An O atom (neighbours Ga at 1.81 Å (which has 4 O), In at 2.13 Å (6 O), In at 2.20 Å (5 O), In at 2.63 Å (5 O); 2.5 Å from the defect) at an O vacancy (charge 0; the missing O was bonded to 2 In and 1 Ga; nearest metals Ga at 1.5 Å, In at 1.8 Å, In at 2.4 Å, Zn at 3.2 Å and Zn at 3.2 Å) in amorphous InGaZnO4 (cooled at 3 K/ps) (1 eV broadening, energy scale calibrated to ZnO's measured peak) was studied in r2SCAN with a full core hole (remark: such values missed their lab check; a learned potential made the glass), where its O K-edge absorption threshold (taken at a cross-section of 0.25 Mb) equals 531.83 eV, its centre of gravity of the oxygen K-edge X-ray absorption spectrum over 528–548 eV equals 538.66 eV, its O K-edge XANES peak energy (peak 1 of 3) equals 533.4 eV, its O K-edge absorption peak energy (2nd of 3 peaks) equals 535.1 eV and its O K-edge XAS peak energy E_peak (3rd of 3) equals 538.9 eV.
An O atom (neighbours Ga at 1.83 Å (which has 4 O), In at 2.10 Å (6 O), In at 2.20 Å (6 O)) in a-InGaZnO (In:Ga:Zn = 3:2:1) (undefected host, quenched structure no. 2, broadening width 1 eV, energies corrected to reproduce the experimental peak in ZnO) was studied in LAK with a full core hole on r2SCAN geometries (remark: such values missed their lab check; a learned potential made the glass), where its O K-edge absorption threshold (taken at a cross-section of 0.25 Mb) equals 531.98 eV, its centre of gravity of the oxygen K-edge X-ray absorption spectrum over 528–548 eV equals 538.13 eV, its O K-edge XANES peak energy (peak 1 of 3) equals 534.1 eV, its O K-edge absorption peak energy (2nd of 3 peaks) equals 538.3 eV and its O K-edge XAS peak energy E_peak (3rd of 3) equals 541.2 eV.